Simulation summary

At the WC level, FePt3Cu2 (010) in No. 65 (11.7-Å-thick slab) shows a magnetic moment of 0.66 μB/atom.
According to r²SCAN+D3(BJ), Ga8TeSe5S2 in Pm has a lattice constant a of 6.481 Å, a lattice constant b of 3.758 Å and a lattice constant c of 16.20 Å.